Simulation summary

* lithium gold carbide LiAuC2 (P-6m2): DFT-HSE06 computed minimum vertical band gap 2.631 eV
* ordered ZnS0.6Se0.4 (Imm2), (100) slab, 7.7 Å thick film: DFT-HSE06 computed minimum vertical band gap 3.366 eV
* KO3Br (R3m): HSE06@PBE computed minimum vertical band gap 5.009 eV
* yttrium gallium selenide YGaSe2 (R-3m), (11-20) slab, 8.1 Å thick film: WC computed minimum vertical band gap 1.562 eV
* ordered InAs0.2Sb0.8 (I-4): r²SCAN+D4 (remark: doubtful: the gap is so narrow that the bands may be crossed or inverted) computed minimum vertical band gap 0.070 eV
* barium silver fluoride BaAgF5 (P-1), (100) slab, 8.3 Å thick film: HISS computed minimum vertical band gap 3.689 eV
* ordered AlP0.5Sb0.5 (Pmc2_1): DFT-HSE06 computed minimum vertical band gap 1.454 eV
* AcZnPO (P4/nmm), (100) slab, 18.3 Å thick film: mBEEF computed minimum vertical band gap 1.318 eV
* Al2Si2O7 (C2/m), (010) slab, 8.1 Å thick film: WC computed minimum vertical band gap 4.713 eV
* WMoSSe3 (P2/m): MS1 computed minimum vertical band gap 1.344 eV
* CsBr, (10-10) film, about 13 Å thick: N12 computed minimum vertical band gap 3.366 eV
* CdHg3S2Te2 (R3m), (11-20) slab, 4.4 Å thick film: HISS computed minimum vertical band gap 2.435 eV
* GaB3N3P (P3m1), (11-20) slab, 7.2 Å thick film: r²SCAN+rVV10 computed minimum vertical band gap 1.046 eV
* magnesium carbodiimide (P6_3/mmc), (11-20) slab, 4.9 Å thick film: DFT-HSE06 computed minimum vertical band gap 3.993 eV
* LaInPo2 (Amm2), (110) slab, 9.7 Å thick film: HISS+SOC computed minimum vertical band gap 0.868 eV
* LiMgBN2 (I-4m2), (100) surface, 11.3 Å film: DFT (LDA) computed minimum vertical band gap 2.487 eV